Simulation summary

According to DD-PBE0 on HSE06 geometries, Zr on Hf's site in HfO2 in Pca21 (charge -1, spin 1/2, about C1 symmetry, nucleus: Hf with 7 O at 2.06 to 2.22 Å, 3.51 Å from the atom with the most spin) (remark: the electron may be partly the host's own) has a net spin within the atom's Voronoi cell of 0.015 electrons.